Computed values

1. Mg2C3 in P21/c, Cl substituting for C (2-fold site), 1 in 18: SevenNet-l3i5 (machine-learned potential) substitution energy 3.84 eV
2. fluorite-type CoSi2 in Fm-3m, Ir substituting for Co, 1 in 8: r²SCAN substitution energy -0.17 eV
3. N₅S₅Cl in C2/c, P-on-N substitution (PN) (site 1 of 3), substitution level 1/20: LDA (remark: doubtful: it includes the strain energy of another functional's geometry) substitution energy 0.39 eV
4. MnCo2Sn in Fm-3m, Pt substituting for Sn, 1 in 8: r²SCAN+rVV10 substitution energy 0.19 eV
5. Ni₂AgCuIn₈ in P422, Fe-on-Ni substitution (FeNi) (site 2 of 2), substitution level 1/4: PBEsol substitution energy 0.86 eV
6. wolframite-type magnesium molybdate, vanadium-on-Mo substitution, substitution level 1/4: SOGGA substitution energy 1.24 eV
7. AmO2 in Fm-3m, N substituting for O, 1 in 16: HSE06 (remark: doubtful: it includes the strain energy of another functional's geometry) substitution energy 3.85 eV
8. CrAuSe₄ in P2/m, Nb-on-Cr substitution (NbCr), substitution level 1/4: PBEsol substitution energy -0.17 eV
9. Fe₁₃Ge₃ in Pm-3m, Au-on-Ge substitution (AuGe), substitution level 1/6: PET-OMat-S (machine-learned potential) substitution energy 1.27 eV
10. PtTe in R-3m, Al-on-Pt substitution (AlPt), substitution level 1/14: LDA (remark: doubtful: it includes the strain energy of another functional's geometry) substitution energy 0.26 eV
11. Mg₂RuGa₃ in R-3m, Zn-on-Ga substitution (ZnGa), substitution level 1/12: PBEsol substitution energy 0.01 eV
12. MgZnO2 in Cmmm, Cl substituting for O (site 3 of 4), 1 in 12: SevenNet-0 (machine-learned potential) substitution energy 3.96 eV